Simulation summary

Within DD-RSH-CAM, a hafnium atom occupying a magnesium lattice site (HfMg) in ordered Mg0.125Zn0.875Se (space group F-43m, cubic) (ordered alloy) is found to have a distance from the Hf atom to its nearest neighbour, Se (charge +2) of 2.52 Å, a displacement of the Hf atom from the lattice site (charge +2) of 0.03 Å, a distance from the Hf atom to its nearest neighbour, Se (charge +1) of 2.56 Å, a displacement of the Hf atom from the lattice site (charge +1) of 0.01 Å, a distance from the Hf atom to its nearest neighbour, Se (charge 0) of 2.59 Å and a displacement of the Hf atom from the lattice site (charge 0) of 0.02 Å.